Calculated properties

Q: What does r2SCAN+U give for a (011)-oriented surface of Mn1 O6 Se2 Sr1 in P2_1/c (outermost layer O, subsurface Mn)?
A: The displacement of surface oxygen atoms away from the middle of the slab is -0.05 Å.

Task: estimate the r²SCAN result for a (110)-oriented surface of Be1 Se2 Zn1 in Pmc2_1 (outermost layer Be1 Se2 Zn1, subsurface Be1 Se2 Zn1).
Answer: displacement of surface beryllium atoms away from the middle of the slab -0.56 Å and displacement of surface zinc atoms away from the middle of the slab -0.48 Å

Task: estimate the r²SCAN result for a (001)-oriented surface of Pd5 Te1 in C2/m (outermost layer a half layer of Te, subsurface Pd).
Answer: displacement of surface tellurium atoms away from the middle of the slab -0.29 Å

Q: What does r²SCAN give for the (111) surface of double perovskite Ba2YBiO6 in Fm-3m (ending in half a plane of Bi over BaO3)?
A: The displacement of surface bismuth atoms away from the middle of the slab is -0.05 Å.